PBEsol run on ErTaO4 in I-4m2, (100) surface, 4.0 Å film finished: electron affinity = 5.60 eV
r2SCAN run on RbNaH2O2 in #6, P replacing O (P_O) (5-fold site), +1% biaxial strain in the (001) plane (indexed on the ordered cell), 1 in 12 finished: theoretical widest gap near the Fermi level = 1.464 eV, theoretical gap between filled and empty levels = 0.982 eV
PBE+D3(BJ) run on TaNbS3Se in #156 (remark: doubtful) finished: density of states within about 0.4 eV of the Fermi level = 0.654 states/eV per atom
LDA (VWN) run on VWSi4(010) surface in #65, 7.8 Å thick layer (remark: doubtful: it includes the strain energy of another functional's geometry) finished: surface energy = 2.58 J/m²
LAK run on FeCoPtNi in #47 finished: density of states within about 0.4 eV of the Fermi level = 0.483 states/eV per atom, spin polarisation near the Fermi level = -49.15 %, largest spin moment on one atom = 3.210 μB
PBE run on AlFe3Co in Cm finished: volume = 11.8 Å³ per atom
PBEsol run on ZrHf2GeO8 in #25 finished: volume = 19.2 Å³ per atom
GW (G₀W₀@PBE) run on Al2InGa3P6 in #8 finished: theoretical band gap = 2.19 eV
PET-OMAD-S (machine-learned potential) run on PdPtTe2 in C2/m, (001) surface, 6.8 Å film finished: surface energy = 0.73 J/m²
LDA run on InGaNAs(11-20) surface in #160, 3.6 Å thick layer finished: ionization potential = 5.44 eV
PBEsol run on InGaP2 in #156 finished: energy of formation = -0.27 eV per atom
PBE run on Ti2AlC MAX phase(10-10) surface, 10.6 Å thick layer finished: surface energy = 2.59 J/m²
PBE+D3(BJ) run on Pt2S2SeTe in #6, I replacing Se (I_Se), substituted fraction x = 1/4 finished: density of states within about 0.4 eV of the Fermi level = 0.319 states/eV per atom
PBE run on LaCuOTe in P4/nmm finished: volume = 20.7 Å³ per atom
PET-OMat-S (machine-learned potential) run on Sn3PbSe3S in #123 finished: elastic Debye temperature = 209.9 K
LDA run on Ge2SbAuTe5 in #156, I replacing Te (I_Te) (next to 6 Ge), substituted fraction x = 1/20 finished: density of states within about 0.4 eV of the Fermi level = 0.479 states/eV per atom
LDA run on Al8As7Sb in #6, neutral Sb-on-As antisite defect (Sb_As) (site 6 of 7), 32-atom simulation cell, with respect to the elemental phases (remark: doubtful: it includes the strain energy of another functional's geometry) finished: defect formation energy = 0.78 eV
PBE run on InAl2As3(11-20) surface in #156, 6.2 Å thick layer finished: theoretical band gap = 0.46 eV
PBEsol run on Fe3Si(110) surface in #225, 7.8 Å thick layer finished: surface energy = 2.60 J/m²
PBEsol run on Li9Al4(110) surface in #2, 13.0 Å thick layer finished: work function = 3.71 eV
PET-MAD-S 1.6 (machine-learned potential) run on Cd2PI in P3m1 finished: shear modulus (Hill average) = 9.11 GPa, Young's modulus (Hill average) = 24.36 GPa, elastic constant C11 = 61.38 GPa, elastic constant C12 = 30.76 GPa, elastic constant C13 = 9.62 GPa, elastic constant C33 = 28.29 GPa
r2SCAN run on Hg2SeTe in R3m, (11-20) surface, 6.9 Å film finished: electron affinity = 4.37 eV
PBEsol run on CaF2-type PtAl2, In replacing Al (In_Al), substituted fraction x = 1/16 finished: lattice constant a = 5.930 Å, mean distance from the doped site to its 4 nearest neighbours = 2.652 Å, change in volume per atom = 1.731 %
PBEsol run on TiWCN in P3m1, Zr substituting for Ti, 11.1% Zr (remark: doubtful) finished: net spin moment of the cell = 3.124 μB
PBEsol+D3(BJ) run on CaGa4O7 in #15, neutral Ga monovacancy (V_Ga) (site 2 of 2), 24-atom simulation cell, with respect to the elemental phases (remark: doubtful: it includes the strain energy of another functional's geometry) finished: defect formation energy = 9.95 eV
PBEsol run on NiZnSb(110) surface in #216, 10.3 Å thick layer finished: surface energy = 1.08 J/m²
r2SCAN run on Sn2GeSeTe2 in #156, neutral Se self-interstitial (Se_i), supercell of 24 atoms finished: largest shift of a host atom = 0.903 Å
PET-OMat-S (machine-learned potential) run on RuNiSi2 in #4 finished: bulk modulus = 212 GPa
PBE run on beta1-Ni3Si, neutral Ni monovacancy (V_Ni), Si-rich case, periodic cell with 32 atoms finished: defect formation energy = 0.90 eV
r2SCAN run on Cd4SSeTe2 in R3m, Ga substituting for Cd (next to 3 Se and 1 Te), 1 in 16 (remark: doubtful) finished: substitution energy = 1.09 eV
LDA run on In4AlGaSe3S3 in #8 finished: hole mass (harmonic mean over directions) = 0.393 m_e
r2SCAN run on Y2ScGaN4 in #166, Ca replacing Y (Ca_Y), substituted fraction x = 1/8 finished: substitution energy = 2.61 eV